Relaxed structures from a DFT study of CO2 adsorbed on Ir(211) precovered with 5.5 O per nm²

They can include metastable forms and reference structures, such as a clean host or a free molecule. Learned potentials proposed many of the starting structures, and made any amorphous part.

A slab (CIr72O8), relaxed in rev-vdW-DF2 with the first 36 atoms held:
81
Lattice="10.5678 0 0 -2.1136 10.3543 0 0 0 25" pbc="T T F"
Ir 9.511 0.863 6
Ir 7.397 2.589 6
Ir 5.284 4.314 6
Ir 3.17 6.04 6
Ir 1.057 7.766 6
Ir -1.057 9.492 6
Ir 3.523 0 6.788
Ir 1.409 1.726 6.788
Ir -0.705 3.451 6.788
Ir 7.75 5.177 6.788
Ir 5.636 6.903 6.788
Ir 3.523 8.629 6.788
Ir 5.988 0.863 7.575
Ir 3.875 2.589 7.575
Ir 1.761 4.314 7.575
Ir -0.352 6.04 7.575
Ir 8.102 7.766 7.575
Ir 5.988 9.492 7.575
Ir 0 0 8.363
Ir 8.454 1.726 8.363
Ir 6.341 3.451 8.363
Ir 4.227 5.177 8.363
Ir 2.114 6.903 8.363
Ir 0 8.629 8.363
Ir 2.466 0.863 9.151
Ir 0.352 2.589 9.151
Ir 8.806 4.314 9.151
Ir 6.693 6.04 9.151
Ir 4.579 7.766 9.151
Ir 2.466 9.492 9.151
Ir 7.045 0 9.938
Ir 4.932 1.726 9.938
Ir 2.818 3.451 9.938
Ir 0.705 5.177 9.938
Ir -1.409 6.903 9.938
Ir 7.045 8.629 9.938
Ir 9.493 0.843 10.696
Ir 7.379 2.575 10.712
Ir 5.267 4.295 10.697
Ir 3.158 6.021 10.7
Ir 1.03 7.748 10.714
Ir -1.068 9.466 10.723
Ir 1.407 10.345 11.442
Ir 1.4 1.697 11.486
Ir 9.846 3.433 11.468
Ir 7.728 5.162 11.464
Ir 5.629 6.884 11.468
Ir 3.5 8.614 11.477
Ir 6.001 0.861 12.289
Ir 3.886 2.606 12.278
Ir 1.764 4.333 12.272
Ir -0.354 6.051 12.296
Ir 8.12 7.778 12.315
Ir 5.996 9.492 12.291
Ir 10.542 0.023 13.083
Ir 8.453 1.735 13.109
Ir 6.343 3.476 13.105
Ir 4.253 5.189 13.106
Ir 2.14 6.875 13.095
Ir -0.018 8.619 13.168
Ir 2.487 0.931 13.849
Ir 0.323 2.577 13.769
Ir 8.795 4.281 13.762
Ir 6.682 6.04 13.777
Ir 4.556 7.754 13.763
Ir 2.481 9.464 13.804
Ir 4.899 1.818 14.602
Ir 2.83 3.397 14.578
Ir 0.672 5.195 14.644
Ir 4.97 10.316 14.643
Ir 9.165 6.796 14.66
Ir 6.986 8.654 14.652
O 0.72 9.549 14.866
O 6.133 1.233 15.873
O 2.102 4.523 15.884
O 8.283 7.978 15.907
O -0.253 6.107 16.07
O 6.119 9.683 16.056
O 6.171 5.503 16.699
C 5.537 4.656 17.206
O 4.906 3.814 17.709

A slab (CIr72O8), relaxed in rev-vdW-DF2 with the first 36 atoms held:
81
Lattice="10.5678 0 0 -2.1136 10.3543 0 0 0 25" pbc="T T F"
Ir 9.511 0.863 6
Ir 7.397 2.589 6
Ir 5.284 4.314 6
Ir 3.17 6.04 6
Ir 1.057 7.766 6
Ir -1.057 9.492 6
Ir 3.523 0 6.788
Ir 1.409 1.726 6.788
Ir -0.705 3.451 6.788
Ir 7.75 5.177 6.788
Ir 5.636 6.903 6.788
Ir 3.523 8.629 6.788
Ir 5.988 0.863 7.575
Ir 3.875 2.589 7.575
Ir 1.761 4.314 7.575
Ir -0.352 6.04 7.575
Ir 8.102 7.766 7.575
Ir 5.988 9.492 7.575
Ir 0 0 8.363
Ir 8.454 1.726 8.363
Ir 6.341 3.451 8.363
Ir 4.227 5.177 8.363
Ir 2.114 6.903 8.363
Ir 0 8.629 8.363
Ir 2.466 0.863 9.151
Ir 0.352 2.589 9.151
Ir 8.806 4.314 9.151
Ir 6.693 6.04 9.151
Ir 4.579 7.766 9.151
Ir 2.466 9.492 9.151
Ir 7.045 0 9.938
Ir 4.932 1.726 9.938
Ir 2.818 3.451 9.938
Ir 0.705 5.177 9.938
Ir -1.409 6.903 9.938
Ir 7.045 8.629 9.938
Ir 9.486 0.843 10.711
Ir 7.388 2.569 10.727
Ir 5.272 4.296 10.702
Ir 3.16 6.03 10.712
Ir 1.048 7.751 10.705
Ir -1.073 9.476 10.7
Ir 9.859 3.443 11.432
Ir 1.394 1.702 11.498
Ir 7.75 5.164 11.467
Ir 5.622 6.882 11.471
Ir 3.497 8.62 11.489
Ir 1.398 10.333 11.477
Ir 5.997 0.872 12.252
Ir 3.887 2.61 12.278
Ir 1.753 4.331 12.278
Ir -0.366 6.03 12.292
Ir 8.118 7.77 12.277
Ir 6 9.517 12.307
Ir 6.302 3.469 13.137
Ir 4.241 5.179 13.101
Ir 2.127 6.909 13.11
Ir -0.026 8.615 13.071
Ir -2.083 10.34 13.08
Ir 8.454 1.724 13.175
Ir 2.458 0.905 13.846
Ir 0.345 2.554 13.804
Ir 8.777 4.297 13.799
Ir 6.688 6 13.767
Ir 4.588 7.799 13.778
Ir 2.415 9.427 13.85
Ir 4.857 1.833 14.604
Ir 2.805 3.459 14.584
Ir 6.974 8.583 14.58
Ir 4.994 10.225 14.63
Ir 0.733 5.302 14.664
Ir -1.358 6.872 14.656
O 9.177 2.629 14.906
O 3.647 0.161 15.316
O 6.307 1.166 15.721
O 2.09 4.538 15.929
O 8.204 8.08 15.894
O -0.217 6.228 16.076
O 6.266 5.488 16.709
C 5.653 4.586 17.14
O 5.042 3.688 17.566

A slab (CIr72O8), relaxed in rev-vdW-DF2 with the first 36 atoms held:
81
Lattice="10.5678 0 0 -2.1136 10.3543 0 0 0 25" pbc="T T F"
Ir 9.511 0.863 6
Ir 7.397 2.589 6
Ir 5.284 4.314 6
Ir 3.17 6.04 6
Ir 1.057 7.766 6
Ir -1.057 9.492 6
Ir 3.523 0 6.788
Ir 1.409 1.726 6.788
Ir -0.705 3.451 6.788
Ir 7.75 5.177 6.788
Ir 5.636 6.903 6.788
Ir 3.523 8.629 6.788
Ir 5.988 0.863 7.575
Ir 3.875 2.589 7.575
Ir 1.761 4.314 7.575
Ir -0.352 6.04 7.575
Ir 8.102 7.766 7.575
Ir 5.988 9.492 7.575
Ir 0 0 8.363
Ir 8.454 1.726 8.363
Ir 6.341 3.451 8.363
Ir 4.227 5.177 8.363
Ir 2.114 6.903 8.363
Ir 0 8.629 8.363
Ir 2.466 0.863 9.151
Ir 0.352 2.589 9.151
Ir 8.806 4.314 9.151
Ir 6.693 6.04 9.151
Ir 4.579 7.766 9.151
Ir 2.466 9.492 9.151
Ir 7.045 0 9.938
Ir 4.932 1.726 9.938
Ir 2.818 3.451 9.938
Ir 0.705 5.177 9.938
Ir -1.409 6.903 9.938
Ir 7.045 8.629 9.938
Ir 9.496 0.847 10.701
Ir 7.383 2.573 10.699
Ir 5.258 4.303 10.713
Ir 3.154 6.024 10.715
Ir 1.042 7.739 10.705
Ir -1.064 9.484 10.7
Ir 5.629 6.903 11.428
Ir 1.377 1.715 11.483
Ir 9.849 3.416 11.487
Ir 7.725 5.164 11.469
Ir 3.508 8.596 11.49
Ir 1.412 10.326 11.486
Ir 5.988 0.867 12.312
Ir 3.883 2.592 12.285
Ir 1.79 4.339 12.262
Ir -0.345 6.047 12.29
Ir 8.101 7.768 12.27
Ir 5.978 9.491 12.287
Ir 10.564 0.006 13.096
Ir 8.456 1.725 13.084
Ir 6.36 3.425 13.079
Ir -0.016 8.647 13.066
Ir 4.192 5.146 13.207
Ir 2.081 6.956 13.296
Ir 2.441 0.809 13.757
Ir 0.329 2.59 13.842
Ir 8.765 4.352 13.772
Ir 6.665 5.99 13.8
Ir 4.624 7.755 13.786
Ir 2.492 9.534 13.823
Ir 2.76 3.325 14.601
Ir 0.606 5.127 14.609
Ir 9.106 6.849 14.563
Ir 4.911 1.801 14.667
Ir 7.1 8.738 14.654
Ir 5.008 10.342 14.657
O 4.944 6.066 14.904
C 1.895 7.361 15.287
O 0.969 3.423 15.65
O 2.127 8.55 15.683
O 6.21 1.128 15.926
O 8.429 7.935 15.925
O 3.954 2.786 16.03
O 1.479 6.431 16.051
O 6.169 9.684 16.058

A slab (CIr72O8), relaxed in rev-vdW-DF2 with the first 36 atoms held:
81
Lattice="10.5678 0 0 -2.1136 10.3543 0 0 0 25" pbc="T T F"
Ir 9.511 0.863 6
Ir 7.397 2.589 6
Ir 5.284 4.314 6
Ir 3.17 6.04 6
Ir 1.057 7.766 6
Ir -1.057 9.492 6
Ir 3.523 0 6.788
Ir 1.409 1.726 6.788
Ir -0.705 3.451 6.788
Ir 7.75 5.177 6.788
Ir 5.636 6.903 6.788
Ir 3.523 8.629 6.788
Ir 5.988 0.863 7.575
Ir 3.875 2.589 7.575
Ir 1.761 4.314 7.575
Ir -0.352 6.04 7.575
Ir 8.102 7.766 7.575
Ir 5.988 9.492 7.575
Ir 0 0 8.363
Ir 8.454 1.726 8.363
Ir 6.341 3.451 8.363
Ir 4.227 5.177 8.363
Ir 2.114 6.903 8.363
Ir 0 8.629 8.363
Ir 2.466 0.863 9.151
Ir 0.352 2.589 9.151
Ir 8.806 4.314 9.151
Ir 6.693 6.04 9.151
Ir 4.579 7.766 9.151
Ir 2.466 9.492 9.151
Ir 7.045 0 9.938
Ir 4.932 1.726 9.938
Ir 2.818 3.451 9.938
Ir 0.705 5.177 9.938
Ir -1.409 6.903 9.938
Ir 7.045 8.629 9.938
Ir 9.486 0.843 10.711
Ir 7.387 2.569 10.728
Ir 5.272 4.295 10.701
Ir 3.16 6.03 10.713
Ir 1.048 7.751 10.706
Ir -1.073 9.476 10.701
Ir 9.858 3.443 11.434
Ir 1.394 1.702 11.498
Ir 7.753 5.163 11.462
Ir 5.62 6.884 11.469
Ir 3.497 8.619 11.489
Ir 1.398 10.334 11.477
Ir 5.997 0.871 12.252
Ir 3.887 2.611 12.279
Ir 1.753 4.332 12.278
Ir -0.367 6.029 12.293
Ir 8.118 7.768 12.276
Ir 6 9.518 12.307
Ir 6.301 3.472 13.14
Ir 4.243 5.179 13.101
Ir 2.127 6.909 13.11
Ir -0.026 8.614 13.072
Ir -2.083 10.339 13.081
Ir 8.455 1.723 13.175
Ir 2.459 0.904 13.845
Ir 0.347 2.554 13.805
Ir 8.773 4.298 13.801
Ir 6.69 5.997 13.761
Ir 4.588 7.8 13.779
Ir 2.414 9.428 13.85
Ir 4.857 1.837 14.607
Ir 2.804 3.456 14.583
Ir 6.976 8.579 14.58
Ir 4.996 10.227 14.632
Ir 0.733 5.306 14.664
Ir -1.366 6.87 14.659
O 9.18 2.629 14.903
O 3.647 0.161 15.317
O 6.303 1.166 15.717
O 2.095 4.544 15.927
O 8.189 8.065 15.908
O -0.213 6.234 16.074
O 5.176 5.045 17.02
C 4.556 6.037 16.993
O 3.952 7.038 16.956

A slab (CIr72O8), relaxed in rev-vdW-DF2 with the first 36 atoms held:
81
Lattice="10.5678 0 0 -2.1136 10.3543 0 0 0 25" pbc="T T F"
Ir 9.511 0.863 6
Ir 7.397 2.589 6
Ir 5.284 4.314 6
Ir 3.17 6.04 6
Ir 1.057 7.766 6
Ir -1.057 9.492 6
Ir 3.523 0 6.788
Ir 1.409 1.726 6.788
Ir -0.705 3.451 6.788
Ir 7.75 5.177 6.788
Ir 5.636 6.903 6.788
Ir 3.523 8.629 6.788
Ir 5.988 0.863 7.575
Ir 3.875 2.589 7.575
Ir 1.761 4.314 7.575
Ir -0.352 6.04 7.575
Ir 8.102 7.766 7.575
Ir 5.988 9.492 7.575
Ir 0 0 8.363
Ir 8.454 1.726 8.363
Ir 6.341 3.451 8.363
Ir 4.227 5.177 8.363
Ir 2.114 6.903 8.363
Ir 0 8.629 8.363
Ir 2.466 0.863 9.151
Ir 0.352 2.589 9.151
Ir 8.806 4.314 9.151
Ir 6.693 6.04 9.151
Ir 4.579 7.766 9.151
Ir 2.466 9.492 9.151
Ir 7.045 0 9.938
Ir 4.932 1.726 9.938
Ir 2.818 3.451 9.938
Ir 0.705 5.177 9.938
Ir -1.409 6.903 9.938
Ir 7.045 8.629 9.938
Ir 9.498 0.844 10.699
Ir 7.384 2.579 10.708
Ir 5.261 4.299 10.72
Ir 3.161 6.02 10.72
Ir 1.046 7.75 10.7
Ir -1.075 9.478 10.711
Ir 5.63 6.896 11.437
Ir 1.402 1.696 11.487
Ir 9.85 3.429 11.467
Ir 7.736 5.176 11.461
Ir 3.505 8.612 11.514
Ir 1.395 10.333 11.477
Ir 5.998 0.876 12.24
Ir 3.88 2.612 12.286
Ir 1.759 4.339 12.283
Ir -0.353 6.031 12.287
Ir 8.116 7.751 12.279
Ir 5.992 9.508 12.293
Ir 0 0.017 13.098
Ir 8.473 1.741 13.112
Ir 6.35 3.422 13.133
Ir 2.093 6.926 13.094
Ir -0.032 8.614 13.077
Ir 4.227 5.162 13.164
Ir 2.457 0.865 13.835
Ir 0.321 2.569 13.764
Ir 8.773 4.288 13.762
Ir 6.703 6.005 13.798
Ir 2.425 9.447 13.849
Ir 4.584 7.835 13.85
Ir 4.86 1.814 14.604
Ir 2.779 3.395 14.588
Ir 7.049 8.664 14.58
Ir 5.033 10.292 14.621
Ir 0.659 5.208 14.654
Ir -1.38 6.871 14.663
O 4.946 6.116 14.871
O 3.645 0.156 15.332
O 6.315 1.179 15.742
O 2.011 4.466 15.915
O 8.201 8.066 15.927
O -0.198 6.241 16.055
O 2.375 7.934 16.997
C 1.38 8.388 17.418
O 0.394 8.846 17.844
